Simulation summary

Task: estimate the TM result for a (100) surface slab of IrB (ca. 8 Å thick, outermost iridium exchanged for rhodium).
Answer: vacuum work function 5.0 eV

Task: estimate the PBEsol+D3(BJ) result for Mg2Cd4SSe5 (P1).
Answer: electron effective mass m* 0.13 m0

Task: estimate the GGA-PBEsol result for LiHfZrN3 (C2/m) (remark: doubtful: it relaxed to a cell whose proportions differ from the given one's by over 8%).
Answer: average volume per atom 12 A^3/atom

Q: What does DFT-LDA give for V2NbMoTe8 (Pmm2)?
A: The density of states within about 0.4 eV of the Fermi energy is 0.605 states/eV per atom, the spin polarisation near the Fermi level is -8.43 % and the maximum atom-resolved spin moment is 1.043 μ_B.